{"formula": "TiV2C2", "sg": "Immm", "case": "(010) surface, 4.0 Å film", "xc": "r²SCAN", "work function [eV]": 3.91}
{"formula": "hP12-WB2", "case": "Ge_W defect, 1 in 16", "xc": "r²SCAN+SOC", "substitution energy [eV]": 4.53}
{"formula": "Zn4Ca5Ge", "case": "(110) thin film, about 10 Å thick (on the ordered crystal's own axes)", "xc": "HSE06", "work function [eV]": 3.13}
{"formula": "Al3GaHf2", "sg": "R-3m, #166", "case": "neutral Al_Hf defect, 24-atom cell", "xc": "TM", "density of states within about 0.4 eV of the Fermi level [states/eV per atom]": 0.384}
{"formula": "Sc2Se3", "sg": "R-3, #148", "case": "Sn_Sc defect (site 3 of 3), 1 in 16", "xc": "r²SCAN", "calculated widest gap near the Fermi level [eV]": 0.597, "calculated gap between filled and empty levels [eV]": 0.075, "measured": "undoped Sc2Se3 (Fddd): band gap = 2.13 eV"}
{"formula": "AlPtMo6", "sg": "P-4m2, #115", "case": "neutral Mo_Al defect, 32-atom cell, from the pure elements", "xc": "vdW-DF-C09", "remark": "doubtful: it includes the strain energy of another functional's geometry", "formation energy [eV]": 1.12}
{"formula": "U2SbAsSe2", "sg": "P21/m", "case": "(010) surface, 4.0 Å film", "xc": "PBEsol", "density of states within about 0.2 eV of the Fermi level [states/eV per atom]": 1.994, "spin polarisation near the Fermi level [%]": 99.95, "largest spin moment on one atom [μB]": 2.261}
{"formula": "Al2RhRu", "sg": "Fm-3m, #225", "case": "(110) surface plane, 6.3 Å film", "xc": "LDA", "remark": "doubtful", "density of states within about 0.2 eV of the Fermi level [states/eV per atom]": 0.710}
{"formula": "TaZrHf2Si2", "sg": "Fmm2, #42", "case": "(110) surface plane, 8.9 Å film", "xc": "SOGGA", "work function [eV]": 3.66}
{"formula": "ZnPSeS2", "sg": "C2/m, #12", "xc": "r²SCAN+D4", "formation energy [eV per atom]": -0.52}
{"formula": "Ni3Co3La3As5P", "sg": "P2, #3", "case": "far pair", "xc": "HISS", "remark": "doubtful: it includes the strain energy of another functional's geometry", "interaction energy of the pair (negative for attraction) [eV]": 0.234}
{"formula": "Al2Cu5Si", "sg": "I4/mmm, #139", "case": "(100) surface plane, 7.5 Å film", "xc": "HSE06", "remark": "doubtful: it includes the strain energy of another functional's geometry", "surface energy [J/m²]": 1.18}
{"formula": "Au2Pd3Ca", "sg": "P6/mmm, #191", "case": "Cd_Ca defect, 1 in 6", "xc": "r²SCAN", "remark": "doubtful", "substitution energy [eV]": 2.59}
{"formula": "AlTiTaO6", "sg": "P42nm", "xc": "HSE06", "calculated widest gap near the Fermi level [eV]": 3.612, "calculated gap between filled and empty levels [eV]": 3.612}
{"formula": "In5As2Sb3", "sg": "Cm", "xc": "r²SCAN", "shortest distance between two atoms [Å]": 2.651}
{"formula": "Al4GaInAs6", "sg": "Pm, #6", "case": "B_Al defect (site 2 of 4), 1 in 16", "xc": "r²SCAN", "lattice constant a [Å]": 6.998, "lattice constant b [Å]": 4.033, "lattice constant c [Å]": 9.888, "mean distance from the doped site to its 4 nearest neighbours [Å]": 2.178, "change in volume per atom [%]": -1.890}
{"formula": "V2Co2O7", "sg": "C2/m, #12", "case": "(010) surface plane, 12.7 Å film", "xc": "r²SCAN+rVV10", "ionization energy [eV]": 5.77}
{"formula": "Zn3S2Te", "sg": "Imm2, #44", "xc": "PBEsol", "bulk modulus [GPa]": 67}
{"formula": "RuPt8", "sg": "I4/mmm", "xc": "PET-OMat-S (machine-learned potential)", "bulk modulus [GPa]": 239}
{"formula": "RhCaP", "sg": "P2_13, #198", "case": "(001) surface plane, 6.1 Å film", "xc": "PBEsol+DMFT", "largest lasting moment of a d shell in the paramagnet [μB]": 0.072, "largest instantaneous moment of a d shell [μB]": 1.131, "mass enhancement of the quasiparticles": 1.056}
{"formula": "IrSc6Te2", "sg": "P31m, #157", "case": "Pb_Ir defect, 1 in 6", "xc": "GAM", "remark": "doubtful: it includes the strain energy of another functional's geometry", "substitution energy [eV]": 1.42}
{"formula": "LaAuInGa2", "case": "(100) film, about 9 Å thick ({100} on the underlying tetragonal axes), with Tl for the outermost Ga", "xc": "MS-B86bl", "calculated band gap [eV]": 0.00}
{"formula": "Al3CuNiPt3", "sg": "R3, #146", "xc": "HSE06", "density of states within about 0.4 eV of the Fermi level [states/eV per atom]": 0.342}
{"formula": "ilmenite TiNiO3", "case": "Sc_Ni defect, 25% Sc", "xc": "r²SCAN+rVV10", "remark": "not the ground state", "net spin moment of the cell [μB]": 5, "largest spin moment on one atom [μB]": 1.572}